{"compound": "beta-Ga2O3", "space_group": "C2/m", "system": "N on O's site, threefold (two tetrahedral Ga neighbors) O site, charge -1", "method": "r2SCAN", "minimum principal value of the onsite force-constant tensor Φii of the nitrogen atom [eV/Å²]": 4.2, "on-site IFC of N (intermediate axis) [eV/Å²]": 33.2, "N self-force constant along the stiffest principal axis [eV/Å²]": 35.0}